Calculated properties

With DFT-PBEsol, we obtain for CaCdOSe (space group P6$_3$mc) a V/N of 20 Å³ per atom.
Calculations on Ba$_2$CaZnO$_4$ (space group Cmmm) with MACE-MPA-0 (machine-learned potential) yield a V/N of 18 Å³ per atom.
With DFT (LDA), we obtain for BeZn3Te4 (space group P-4m2) (+2.4% biaxial strain in the (100) plane) a V/N of 27 Å³ per atom.
Calculations on Sn$_3$GeSi (space group R3m) with DFT-r2SCAN yield a V/N of 29 Å³ per atom.